Computed values

Q: What does r2SCAN give for hexagonal Mg15Ca (P-6m2, No. 187)?
A: The absorptive part of the interband relative permittivity at 3 eV is 2.9 and the absorptive part of the interband relative permittivity at 5 eV is 0.78.